compound, symmetry, method, result
Hf6C5, C2/m, r²SCAN, E_form -1.04 eV/atom
YSF(10-10) deposited on tetragonal BaTiO3(110), -, r²SCAN+rVV10, ideal work of separation 1.28 J m-2; minimum interfacial distance 1.97 Å; potential step due to the interface dipole 1.77 eV